First-principles data

Si(111)-(2×2) with adatoms and rest atoms, originally bare, with an adsorbed HF density of 3.9 nm⁻², simulation cell with a 1.53 nm² cross-section parallel to the surface / r2SCAN+rVV10 (remark: a rebuilt layer, which a real surface needn't reach) / mean Bader charge (added F bonded to 1 Si): -0.87 e / mean F-Si bond length (added F bonded to 1 Si): 1.598 Å
Si-C bond scission in Si(OSiH3)2(OH)-CH3 (low-k SiCOH cluster model) by aqueous OH⁻ in the presence of N(CH3)4⁺, associative reaction path, 1 M etchant as a preformed complex, 3 added explicit waters / ωB97M-V/SMD//B3LYP-D4 (remark: this method missed its lab check; the change with temperature is unreliable; B3LYP-D4 and ωB97M-V disagree, so the saddle may be misplaced) / Gibbs energy barrier at 80 °C (largest rise from the reactants or any minimum reached first): 140.0 kJ/mol / log10 of the Eyring rate per bond in s⁻¹ (80 °C, 1 mol/L of preassociated etchant): -7.8